SevenNet-0 (machine-learned potential) run on HInO2 in P213, neutral H vacancy, 64-atom cell, from the pure elements finished: formation energy = 2.19 eV
PBEsol run on Ta4Al3 in P6/mmm, W substituting for Ta (8-fold site), 1 in 16 finished: substitution energy = 0.41 eV
LDA run on In₂Sc₂La₂O in I4/mmm, Ge_{In} defect, 1 in every 10 substituted finished: density of states within about 0.4 eV of the Fermi level = 0.703 states/eV per atom
r2SCAN run on Y2Pd4GaSn3 in P-4m2, neutral Sn vacancy (5-fold site), 30-atom cell, from the pure elements finished: formation energy = 1.77 eV
PBEsol+DMFT run on In₅MnLa in P4/mmm, Cd_{In} defect (12-fold site), 1 in every 20 substituted finished: largest lasting moment of a d shell in the paramagnet = 3.002 μB, largest instantaneous moment of a d shell = 3.257 μB
HSE06 run on tetragonal MoSrO₄, Er_{Mo} defect, 1 in every 4 substituted (remark: doubtful) finished: computed widest gap near the Fermi level = 2.338 eV
rVV10 run on Hf₄SSe₃Te₄ in Pm, Lu_{Hf} defect (site 3 of 4), 1 in every 8 substituted finished: substitution energy = -0.57 eV
r2SCAN run on (010) Pd₃As₂ surface in Ibam, film thickness 15.4 Å finished: computed band gap = 0.00 eV
PBEsol run on (101̄0) Au₅Sc surface in P6̄2m, film thickness 4.3 Å finished: surface energy = 1.30 J/m²
r2SCAN run on Al₃PtRu₂ in Cmmm, Cd_{Al} defect (14-fold site), 1 in every 12 substituted finished: lattice constant a = 4.219 Å, lattice constant b = 12.66 Å, lattice constant c = 3.089 Å, mean distance from the doped site to its 14 nearest neighbours = 2.821 Å, change in volume per atom = 2.055 %
GAM run on NbPt6In in P4/mmm, Ti substituting for Nb, 1 in 4 (remark: doubtful: it includes the strain energy of another functional's geometry) finished: substitution energy = -0.67 eV
PET-OMat-S (machine-learned potential) run on IrTa₃ in Pm3̄n finished: shear modulus (Hill average) = 101.9 GPa, Young's modulus (Hill average) = 266.1 GPa, elastic constant C11 = 448.8 GPa, elastic constant C12 = 118.6 GPa, elastic constant C44 = 72.95 GPa, highest zone-centre vibration of the computed cell = 256.7 cm⁻¹